Simulation summary

ωB97M-V//ωB97X-D3(BJ) predicts that the gas-phase dissociative ionization e⁻ + pyrazine → C4H3N2⁺ (SMILES [c]1cnccn1) + H + 2 e⁻ has a thermochemical reaction threshold ΔE(0 K) of 12.63 eV.
r²SCAN-D4//ωB97X-D3(BJ) predicts that F⁺ fragment ion production via e⁻ + TaFCl$_4$ → TaCl$_4$ + F⁺ + 2e⁻ in the gas phase (remark: not checked against measurements) has a thermochemical reaction threshold ΔE(0 K) of 23.03 eV.
CCSD(T)//ωB97X-D3(BJ) predicts that the gas-phase dissociative electron attachment e⁻ + AlCl2(OMe) → AlCl2 + OCH3⁻ (remark: not checked against measurements) has a thermochemical reaction threshold ΔE(0 K) of 3.39 eV.
PBE0-D3(BJ)//ωB97X-D3(BJ) predicts that dissociative ionization of gaseous SnH(CF$_3$) to SnH⁺ + CF$_3$ + 2e⁻ by electron impact (remark: not checked against measurements) has a thermochemical reaction threshold ΔE(0 K) of 9.57 eV.
PBE0-D3(BJ)//ωB97X-D3(BJ) gives the gas-phase dissociative electron attachment e⁻ + AlMe2(NiPr2) → AlMe(NiPr2) + CH3⁻ (remark: not checked against measurements) a thermochemical reaction threshold ΔE(0 K) of 3.47 eV.
CCSD(T)//ωB97X-D3(BJ) predicts that the gas-phase dissociative ionization e⁻ + SnMeI3 → SnMeI2⁺ + I + 2 e⁻ (remark: not checked against measurements) has a thermochemical reaction threshold ΔE(0 K) of 9.75 eV.
CCSD(T)//ωB97X-D3(BJ) gives Cl⁺ fragment ion production via e⁻ + MoCl$_3$I → MoCl$_2$I + Cl⁺ + 2e⁻ in the gas phase (remark: not checked against measurements; some of this molecule's thresholds have a large triples correction) a thermochemical reaction threshold ΔE(0 K) of 16.30 eV.
CCSD(T)//ωB97X-D3(BJ) predicts that the gas-phase dissociative electron attachment e⁻ + WHCl3 → WCl3 + H⁻ (remark: not checked against measurements) has a thermochemical reaction threshold ΔE(0 K) of 2.08 eV.
r²SCAN-D4//ωB97X-D3(BJ) predicts that the gas-phase dissociative electron attachment e⁻ + ScCl2(NEtMe) → ScCl(NEtMe)⁻ (rearranged) + Cl (remark: not checked against measurements) has a thermochemical reaction threshold ΔE(0 K) of 4.53 eV.
ωB97M-V//ωB97X-D3(BJ) gives the gas-phase dissociative ionization e⁻ + ZrF4(AsH3) → ZrF3(AsH3) + F⁺ + 2 e⁻ (remark: not checked against measurements) a thermochemical reaction threshold ΔE(0 K) of 24.17 eV.
CCSD(T)//ωB97X-D3(BJ) gives the gas-phase dissociative ionization e⁻ + MgCl(OiPr) → Mg(OiPr)⁺ (rearranged) + Cl + 2 e⁻ (remark: not checked against measurements) a thermochemical reaction threshold ΔE(0 K) of 11.91 eV.
r²SCAN-D4//ωB97X-D3(BJ) gives the gas-phase dissociative ionization e⁻ + SnH2(py) → SnH(py)⁺ + H + 2 e⁻ (py: pyridine) (remark: not checked against measurements) a thermochemical reaction threshold ΔE(0 K) of 8.43 eV.
PBE0-D3(BJ)//ωB97X-D3(BJ) gives the gas-phase dissociative electron attachment e⁻ + SiCl2(OtBu) → SiCl2⁻ + OtBu (remark: not checked against measurements) a thermochemical reaction threshold ΔE(0 K) of 1.83 eV.
B2GP-PLYP-D3(BJ)//ωB97X-D3(BJ) predicts that the gas-phase dissociative electron attachment e⁻ + SnCl2(OMe2) → SnCl2⁻ + Me2O (remark: not checked against measurements) has a thermochemical reaction threshold ΔE(0 K) of -0.78 eV.
ωB97M-V//ωB97X-D3(BJ) gives the gas-phase dissociative electron attachment e⁻ + SiCl3(OPh) → SiCl3⁻ + OPh (remark: not checked against measurements) a thermochemical reaction threshold ΔE(0 K) of 1.22 eV.
r²SCAN-D4//ωB97X-D3(BJ) predicts that the gas-phase dissociative electron attachment e⁻ + Al(O2CH)3 → Al(O2CH)2 + O2CH⁻ (remark: not checked against measurements) has a thermochemical reaction threshold ΔE(0 K) of 2.45 eV.
r²SCAN-D4//ωB97X-D3(BJ) gives dissociative electron attachment to gas-phase AlCl2Br yielding Cl⁻ and AlClBr (remark: not checked against measurements) a thermochemical reaction threshold ΔE(0 K) of 1.26 eV.
PBE0-D3(BJ)//ωB97X-D3(BJ) gives the gas-phase DEA reaction SbHF + e⁻ → SbH + F⁻ (remark: not checked against measurements) a thermochemical reaction threshold ΔE(0 K) of 0.88 eV.
PBE0-D3(BJ)//ωB97X-D3(BJ) gives the gas-phase DEA reaction ScHCl$_2$ + e⁻ → ScHCl + Cl⁻ (remark: not checked against measurements) a thermochemical reaction threshold ΔE(0 K) of 1.64 eV.
ωB97M-V//ωB97X-D3(BJ) gives the gas-phase dissociative electron attachment e⁻ + CF3COF → CF3⁻ + FCO (parent molecule: trifluoroacetyl fluoride) (remark: not checked against measurements) a thermochemical reaction threshold ΔE(0 K) of 2.07 eV.
B2GP-PLYP-D3(BJ)//ωB97X-D3(BJ) predicts that the gas-phase dissociative ionization e⁻ + Mo(NtBu)2Br2 → Mo(NtBu)2Br⁺ + Br + 2 e⁻ (remark: not checked against measurements) has a thermochemical reaction threshold ΔE(0 K) of 10.81 eV.
CCSD(T)//ωB97X-D3(BJ) gives the gas-phase dissociative electron attachment e⁻ + AlMe(SiH3) → Al(SiH3) + CH3⁻ (remark: not checked against measurements) a thermochemical reaction threshold ΔE(0 K) of 1.96 eV.
B2GP-PLYP-D3(BJ)//ωB97X-D3(BJ) gives the reaction ZnF(NH$_2$)(g) + e⁻ → ZnF⁺(g) + NH$_2$⁻(g) + e⁻ (remark: not checked against measurements) a thermochemical reaction threshold ΔE(0 K) of 12.26 eV.
CCSD(T)//ωB97X-D3(BJ) gives the gas-phase DEA reaction MnOBr + e⁻ → MnBr + O⁻ (remark: not checked against measurements) a thermochemical reaction threshold ΔE(0 K) of 2.55 eV.